Task: estimate the HSE06 on r2SCAN geometries result for a Zn atom (bonded to 3 O; to 4 O without the defect; 2.41 Å from the defect) at an O vacancy holding one H (charge +1; as H on metal; the missing O was bonded to 4 Zn; nearest metals Zn at 1.9 Å, Zn at 1.9 Å, Zn at 2.4 Å, Zn at 3.1 Å and Zn at 3.2 Å) in amorphous In-Zn-O with In:Zn = 1:2 (remark: such values missed their lab check; a learned potential made the glass).
Answer: zinc-67 quadrupolar coupling C_Q 52.4 MHz

Task: estimate the TASK result for Si on Hf's site near the interface of amorphous HfO2 on amorphous InGaZn4O7 (2.5 Å into the amorphous HfO2 from interface 1, at a site bonded to 7 O) (remark: one site in one model; includes a wider rearrangement of the stack; involves a charge at which the stack's own anions bond to each other; not converged with the cell's size; the same calculation in HSE06 missed its lab check).
Answer: E<sub>t</sub> − E<sub>v</sub> (+2/0), a-InGaZn<sub>4</sub>O<sub>7</sub> 0.49 eV

Q: What does r²SCAN give for an O atom (bonded to 3 Ga; to 3 Ga and 1 Zn without the defect; 3.06 Å from the defect) at an O vacancy (charge 0; the missing O was bonded to 2 Ga and 1 Zn; nearest metals Ga at 1.3 Å, Zn at 1.8 Å, Ga at 2.4 Å, Ga at 2.9 Å and Zn at 3.5 Å) in amorphous Ga-Zn-O with Ga:Zn = 5:1 (remark: such values missed their lab check; a learned potential made the glass)?
A: The C_Q (e²qQ/h) of ¹⁷O is 3.78 MHz and the η<sub>Q</sub> is 0.23.

Task: estimate the ωB97M-V/C-PCM//B3LYP-D4 result for the aqueous cleavage of the W-N bond of WO2(OH)-NHWO2OH (a cluster model of the oxidised surface of a nitride of W) by HF2⁻ (3 further explicit waters, etchant at 1 mol/L, a path on which the metal first binds the new group) (remark: this method missed its lab check; the metal has fewer neighbors than in many solids, so may react far more easily than its film; the metal may hold too few waters; ωB97M-V's barriers on metals are below measured ones; forms with a further bridge, which can be much lower, were left out).
Answer: effective activation Gibbs energy at 25 °C (maximum rise above the lowest preceding minimum, reactants included) 35.5 kJ/mol and log10 k (Eyring, per bond, k in s⁻¹, 25 °C, 1 M etchant) 6.6

Q: What does PBE0-D3(BJ) on r2SCAN+rVV10 geometries give for the reaction Si-O + H2S → Si-SH + H-O of one molecule with one Si-O bond in fluorosilicate glass (SiOF) with 7% F (modelled as Si36F8O68) (lowest found in a search over such bonds) (remark: the same calculation in r2SCAN+rVV10 missed its lab check on reaction energies; the glass is a bond-switching model)?
A: The reaction energy relative to the gas-phase molecule and the pristine glass (negative = exothermic) is 0.06 eV.

Q: What does DD-PBE0 on HSE06 geometries give for B on C's site next to N on C's site in C (Fd-3m) (charge -1, spin 1/2, about Cs symmetry, nucleus: C with 4 C at 1.48 to 1.55 Å, 1.48 Å from the atom with the most spin)?
A: The ¹³C Fermi contact term a is -18.7 MHz, the anisotropic ¹³C HFC A<sub>aniso</sub> (A∥ = A<sub>iso</sub> + 2A_aniso) is 0.90 MHz and the site spin magnetisation (Voronoi-cell integration) is -0.001 electrons.

Task: estimate the RPBE//rev-vdW-DF2 result for CHOH adsorbed on Mo(110) with a precoverage of 4.5 N(CH<sub>3</sub>)<sub>2</sub> nm⁻² (surface cell area 1.12 nm²) (remark: the same calculation in rev-vdW-DF2 missed its lab check on clean surfaces; an adsorbed state may be short-lived).
Answer: adsorption energy penalty vs. the clean surface (positive = weaker binding) 0.54 eV

Task: estimate the optB88-vdW//rev-vdW-DF2 result for the reaction Ir(CF3C(O)CC(CF3)O)* → Ir* + CF3C(O)CC(CF3)O* on Ir(100) (remark: the same calculation in rev-vdW-DF2 missed its lab check).
Answer: energy barrier for the surface reaction from the adsorbed initial state 0.89 eV

Q: What does TASK give for interstitial O near the interface of amorphous Al2O3 on amorphous InGaZn4O7 (0.1 Å into the amorphous Al2O3 from interface 1, bonded to 2 O at charge +2, bonded to 2 Al + 3 Zn at charge -2) (remark: one site in one model; one charge is only metastable; the glass itself may hold the carrier; not converged with the cell's size; the same calculation in HSE06 missed its lab check)?
A: The E<sub>t</sub> − E<sub>v</sub> (+2/0), a-InGaZn<sub>4</sub>O<sub>7</sub> is -0.32 eV.

Q: What does r²SCAN give for Cl at the asymmetric 104° grain boundary (2 -3 5)/(-1 0 -1) in MnP-type NiSi (lowest arrangement found, 3.16 solute atoms per nm²) (remark: not checked against measurements; the solute changed the boundary's structure; counted from an added atom in the bulk, though it's lower there on a host's site; a lower structure may exist)?
A: The segregation energy from an interstitial site in bulk NiSi (negative if bound) (mean per solute atom) is -4.52 eV.

Task: estimate the r2SCAN+rVV10 result for Re ad-cluster of 3 atoms on Al(111) (remark: this method missed its lab check; reactions weren't searched for, so a lower one may exist).
Answer: energy difference E(surface bonds broken) − E(lowest intact form) -3.05 eV

Task: estimate the r²SCAN result for a Zn atom (bonded to 4 O; 3.38 Å from the defect) at an O vacancy (charge +2; the missing O was bonded to 2 Ga and 1 Zn; nearest metals Ga at 2.1 Å, Zn at 2.6 Å, Zn at 3.0 Å, Ga at 3.3 Å and Zn at 3.4 Å) in amorphous Ga-Zn oxide (Ga:Zn = 1:5) (remark: such values missed their lab check; a learned potential made the glass).
Answer: zinc-67 quadrupolar coupling C_Q 22.8 MHz and η<sub>Q</sub> 0.81

Task: estimate the rev-vdW-DF2 on r2SCAN+rVV10 geometries result for the reaction Si-O + HCl → Si-Cl + H-O of one molecule with one Si-O bond in a-SiOₓ (x = 1.75, Si<sub>40</sub>O<sub>70</sub> model) (one representative reaction site, 1.62 Å bond, target Si linked to 3 O and 1 Si, leaving-group O linked to 2 Si at 156° to that bond) (remark: the same calculation in r2SCAN+rVV10 missed its lab check on reaction energies; the glass is a bond-switching model).
Answer: reaction energy relative to the gas-phase molecule and the pristine glass (negative = exothermic) 1.04 eV

Task: estimate the r2SCAN+rVV10 on rev-vdW-DF2 geometries result for an ordered monolayer of the amine C8H19N (R-NH2 → RNH2*, R = octyl) on bare Rh(111) (remark: this kind of calculation missed its lab check).
Answer: surface density that minimises the energy per adsorbed molecule (4.02, 4.6 and 5.36 compared) 4.02 molecules/nm²

Q: What does harmonic transition-state theory on RPBE//rev-vdW-DF2 give for Cl loss from SiHCl<sub>3</sub>* to form SiHCl<sub>2</sub>* and Cl* on the Si-terminated (112) facet of tetragonal-phase WSi<sub>2</sub> already carrying 14.5 Si adatoms per nm² (surface cell area 1.24 nm²) (remark: an adsorbed state may be short-lived; the search may have missed a lower arrangement of the layer; the saddle is mainly another motion than the bond's breaking; the reactant is unbound in this method, so this means little)?
A: The base-10 logarithm of the forward reaction rate constant in s⁻¹ at 200 °C is 5.5, the base-10 logarithm of the forward reaction rate constant in s⁻¹ at 300 °C is 6.7 and the base-10 logarithm of the forward reaction rate constant in s⁻¹ at 400 °C is 7.5.

Q: What does ωB97M-V//ωB97X-D3(BJ) give for the gas-phase dissociative electron attachment e⁻ + NbF4(OtBu) → NbF4⁻ + OtBu (remark: not checked against measurements)?
A: The thermochemical threshold at 0 K is 2.37 eV.

Task: estimate the PBE0-D3(BJ)//ωB97X-D3(BJ) result for the gas-phase dissociation Pt(CO)3(PMe3) → Pt(CO)3 + PMe3 (remark: not checked against measurements).
Answer: energy required to break the bond at T = 0 K 1.34 eV

Q: What does one-shot HSE06 on r2SCAN+rVV10 orbitals and geometries give for a freestanding anatase-phase (I41/amd) TiO<sub>2</sub> nanosheet with (101) faces and 6 cation layers (2x1 cell, bare film, Zr-doped at 1 Ti sites, cell area 39 Å², dopants in the 2nd cation layer) (remark: not checked against measurements)?
A: The solution energy (taking up monoclinic ZrO2 and giving off rutile TiO2) is 0.491 eV per Zr.

Task: estimate the rev-vdW-DF2 result for AlClI<sub>3</sub> adsorbed on Al/Cu-terminated θ-CuAl<sub>2</sub> (101) slab (remark: this method missed its lab check; some starts fell apart, so it may be short-lived).
Answer: formation energy w.r.t. Al(s) + HCl(g) + HI(g) + H<sub>2</sub>(g) -5.57 eV

Task: estimate the r²SCAN result for interstitial O in amorphous Ga-Zn oxide (Ga:Zn = 1:1) (at a site where it rests at charge 0 as a peroxide ion, with O bonded to Zn at 1.96 Å, Zn at 2.07 Å, and O bonded to Zn at 2.03 Å, Zn at 2.16 Å, Zn at 2.19 Å, Zn at 2.42 Å, Fermi level at the conduction band minimum, against ½O2) (remark: a learned potential made the glass; not checked against measurements, and a related check on crystals missed; a single hole may be bound too weakly; one site in one model; may include the glass's own relaxation; a lower form of another sort isn't counted).
Answer: formation energy of the defect in the -1 charge state -0.60 eV

Q: What does PBEsol ΔSCF on r2SCAN+rVV10 geometries give for an O atom (bonded to Mo, and to La of the surface) of intact adsorbed MoO2Cl2 on hexagonal La<sub>2</sub>O<sub>3</sub>(0001) hydroxylated to 10.0 OH groups/nm² (coverage 0.83 × 10¹⁴ cm⁻²) (remark: its lab check passed, but had no case like this; one of several forms of this termination; the surface is metastable, as it has a lower form; partly dissociated, with a bond stretched by over 18%; the substrate's O line converged slowly; a bond of the surface opens; a little less sure, as it converged slowly)?
A: The ΔE<sub>B</sub>(O 1s) relative to the substrate line is 1.92 eV.

Q: What does BEEF-vdW on rescaled rev-vdW-DF2 geometries give for upward diffusion of subsurface hydrogen at the Al/Ru-terminated (110) facet of RuAl (surface coverage of 10.5 H atoms per nm², 8 per supercell, most weakly adsorbed atom going from its most favorable site no deeper than 2.15 Å to its most favorable surface site, the rest left on the surface) (remark: not checked against measurements)?
A: The overall ΔE‡ (no ZPE correction) is 0.06 eV.

Task: estimate the r2SCAN+rVV10 result for a shorted capacitor of wurtzite Al0.67Sc0.33N (0001) between Mo(110) electrodes (8 cation planes thick, ordered alloy with zigzag chains of the rarer cation, bcc Mo strained to fit the film, abrupt single-domain model, polarized from bottom to top, with one N vacancy in the layer of cation plane 4 from the bottom, one per 83 Å², neutral cell, planes counted from the interface that the polarization points away from) (remark: not checked against measurements).
Answer: DOS at the Fermi level in cation layer 1 0.047 per eV per cation, DOS at the Fermi level in cation layer 2 0.0068 per eV per cation, DOS at the Fermi level in cation layer 3 0.0013 per eV per cation, DOS at the Fermi level in cation layer 4 0.00026 per eV per cation, DOS at the Fermi level in cation layer 5 0.00031 per eV per cation and DOS at the Fermi level in cation layer 6 0.0014 per eV per cation

Q: What does DD-PBE0 on HSE06 geometries give for N on O's site next to Ta on Zr's site in monoclinic ZrO2 (P21/c) (charge +1, spin 1/2, on the O site with 3 Zr at a mean 2.09 Å, about C1 symmetry, nucleus: Zr with 6 O at 2.06 to 2.25 Å and 1 N at 2.18 Å, 2.18 Å from the atom with the most spin) (remark: hardly checked against measurements for such a metal; this charge is never the stable one; the isotropic part is numerically unsure by about 3 MHz; the isotropic part lacks core polarization)?
A: The isotropic hyperfine parameter a for zirconium-91 is 11.9 MHz.